Computed values

We ran GGA-PBEsol on MoAsP in C2/m and found that its E_f is -0.4 eV atom⁻¹.
We ran HSE06 hybrid DFT on cubic Mg2AlNbO6 in Fm-3m and found that its median optical transition energy E_med is 10.02 eV.
When tetragonal Nb4C3 in I4/mmm is calculated with MACE-MPA-0 (machine-learned potential), the E_f is -0.6 eV atom⁻¹.
We ran GGA-PBEsol on TiAl in P4/mmm (on the lattice of MnAl) and found that its lowest zone-center optical phonon frequency (negative if imaginary) is 441.9 cm⁻¹.